DFT results

When a surface Hf atom (bonded to 6 O and H; 1.0 Å below the adsorbate-free surface's top heavy atom) beside reacted Si2H6 (split into H5Si2 (on Hf and O) and H (on Hf)) on clean m-HfO2(001) (surface concentration Γ = 0.95 nm⁻²) is calculated with PBEsol ΔSCF on r²SCAN+rVV10 geometries (remark: its lab check passed, but had no case like this; the surface is metastable, as it has a lower form; other products may be lower; less sure for a transition metal in a compound), the E_B(Hf 4f7/2) − E_B(substrate Hf 4f7/2) is -0.23 eV.